DFT results

Formula	Space group	Case	Theory	Trap level E$_t$ − E$_v$ (0/3-) [eV]	Trap depth E$_c$ − E$_t$ (0/3-) [eV]
Sr$_2$TaN$_3$	C2/c, #15	strontium antisite on the tantalum site (SrTa)	r2SCAN with HSE06 band edges	2.32	1.19